{"compound": "C3N5Zr8", "space_group": "Cm", "method": "WC", "remark": "doubtful: it includes the strain energy of another functional's geometry", "formation energy [eV/atom]": -1.78}
{"compound": "tin tungsten telluride SnWTe4", "space_group": "P2/m", "method": "r²SCAN+rVV10", "remark": "doubtful: it includes the strain energy of another functional's geometry", "formation energy [eV/atom]": 0.00}
{"compound": "ZrTaGe2Si2", "space_group": "C2", "method": "vdW-DF-cx", "formation energy [eV/atom]": -0.48}
{"compound": "Hg8SSe3Te4", "space_group": "C2/m", "method": "optB88-vdW", "formation energy [eV/atom]": -0.03}
{"compound": "Al2PAs", "space_group": "P213", "method": "r²SCAN", "remark": "doubtful: it includes the strain energy of another functional's geometry", "formation energy [eV/atom]": -0.49}
{"compound": "gallium niobium oxide GaNbO4", "space_group": "Cmmm", "method": "GGA-PBE", "formation energy [eV/atom]": -2.37}
{"compound": "Fe2OSe", "space_group": "Cmmm", "method": "GGA-PBEsol", "formation energy [eV/atom]": -0.49}
{"compound": "C15 Al2La", "experiment": "formation enthalpy -150.7 kJ/mol", "method": "GGA-PBEsol", "formation energy [eV/atom]": -0.51}
{"compound": "yttrium aluminum oxide YAlO3", "space_group": "R-3c", "experiment": "YAlO3 (perovskite, Pnma): formation enthalpy -1813.4 kJ/mol, or -3.7589 eV/atom (298 K)", "method": "GGA-PBE", "formation energy [eV/atom]": -3.26}
{"compound": "Ge4SSe2Te", "space_group": "Cm", "method": "r²SCAN", "remark": "doubtful: it includes the strain energy of another functional's geometry", "formation energy [eV/atom]": -0.15}
{"compound": "strontium antimonide Sr3Sb4", "space_group": "Fdd2", "method": "r²SCAN", "formation energy [eV/atom]": -1.01}
{"compound": "WSSe", "system": "sheet", "method": "LDA", "remark": "doubtful: it includes the strain energy of another functional's geometry", "formation energy [eV/atom]": -0.75}
{"compound": "tin platinum sulfide SnPtS4", "space_group": "P2/m", "method": "PBE+D3(BJ)", "formation energy [eV/atom]": -0.51}
{"compound": "Cd4SSe2Te", "space_group": "Pmm2", "method": "PET-OMAD-S+D3(BJ) (machine-learned potential)", "formation energy [eV/atom]": -0.46}
{"compound": "tungsten molybdenum oxide WMoO6", "space_group": "Cmm2", "system": "starting from Cmm2 polymorph 2", "method": "RPBE", "remark": "doubtful: it includes the strain energy of another functional's geometry", "formation energy [eV/atom]": -1.93}
{"compound": "cubic CTi", "experiment": "formation enthalpy -185 kJ/mol (NaCl type, 298 K)", "method": "LDA", "formation energy [eV/atom]": -0.92}